formula & symmetry & case & method & remark & substitution energy [eV] \\
\hline
Fe3Pt & R-3m, No. 166 & Pt-site Ag (Ag_Pt), site fraction 1/8 & OFR2 & doubtful: it includes the strain energy of another functional's geometry & 1.58 \\
MnIrPtGa & I-4m2, No. 119 & Ir-site Au (Au_Ir), site fraction 1/8 & r2SCAN & - & 0.84 \\
Ca2Cu4GeAs3 & C222 & Pb substituting for As (4-fold site), 1 in 9 & PBEsol & - & 1.06 \\
VPt2Pd6 & Fmmm, No. 69 & Pt-site Cu (Cu_Pt), site fraction 1/6 & PET-OMat-S (machine-learned potential) & - & 0.02 \\
Hf3STe5 & P3m1, No. 156 & Te-site Se (Se_Te) (site 5 of 5), site fraction 1/20 & HSE06+D3(BJ) & doubtful: it includes the strain energy of another functional's geometry & -0.73 \\
NbAs & I4_1md, No. 109 & As-site Cd (Cd_As), site fraction 1/18 & r2SCAN-L & doubtful: it includes the strain energy of another functional's geometry & 3.74 \\
Sc3In3Ga2N8 & C2/m, No. 12 & N-site S (S_N) (site 5 of 5), site fraction 1/24 & PET-OMat-S (machine-learned potential) & - & 0.55 \\
La3AlN & R-3m & S substituting for N, 1 in 7 & MACE-MPA-0 (machine-learned potential) & - & 0.11 \\
KNbO3 & Fd-3m & Cs substituting for K, 1 in 8 & HSE06 & - & 0.59 \\
ZnCrNiO4 & Imma & N substituting for O (next to 1 Cr, 2 Ni and 1 Zn), 1 in 16 & PBEsol & - & 2.66 \\
Cd2ZnWO6 & P2_1/c, No. 14 & Zn-site Hg (Hg_Zn), site fraction 1/4 & r2SCAN & - & 3.39 \\
Hf3Si2 & P4/mbm & Ni substituting for Si, 1 in 12 & r2SCAN & - & 1.56 \\